According to r²SCAN+U+rVV10, monoclinic CaCl6CrPb (space group Cc) has an absolute value of the spin moment μS at the Cr site (SOC included) of 3.45 Bohr magnetons and a total spin magnetic moment with spin-orbit coupling of 4.00 μB per formula unit.
According to r²SCAN+U+rVV10, TlCoAsCl6 (space group P312) has an absolute value of the spin moment μS at the Co site (SOC included) of 2.67 Bohr magnetons and a total spin magnetic moment with spin-orbit coupling of 3.00 μB per formula unit.
At the r²SCAN+rVV10 level, cubic AmBr6CuFr2 (space group Fm-3m) shows an absolute value of the spin moment μS at the Cu site (SOC included) of 0.16 Bohr magnetons, an absolute value of the spin moment μS at the Am site (SOC included) of 5.84 Bohr magnetons and a total spin magnetic moment with spin-orbit coupling of 5.85 μB per formula unit.
At the r²SCAN+U level, triclinic Br8PuRb2Sr (space group P-1) shows an absolute value of the spin moment μS at the Pu site (SOC included) of 3.84 Bohr magnetons and a total spin magnetic moment with spin-orbit coupling of 3.87 μB per formula unit.
According to r²SCAN, orthorhombic GdNiSn (space group Pnma) has an absolute value of the spin moment μS at the Gd site (SOC included) of 7.08 Bohr magnetons.
According to r²SCAN, CrRh5Pt6 (space group Immm) has an absolute value of the spin moment μS at the Cr site (SOC included) of 2.93 Bohr magnetons, an absolute value of the spin moment μS at the Pt site (SOC included) of 0.16 Bohr magnetons and a total spin magnetic moment with spin-orbit coupling of 0.27 μB per formula unit.
According to r²SCAN, orthorhombic Bi2CdIrO8 (space group Cmmm) has an absolute value of the spin moment μS at the Ir site (SOC included) of 0.52 Bohr magnetons.
According to r²SCAN, Sc2CoPtC (space group P4/mmm) has an absolute value of the spin moment μS at the Co site (SOC included) of 1.32 Bohr magnetons and a total spin magnetic moment with spin-orbit coupling of 1.32 μB per formula unit.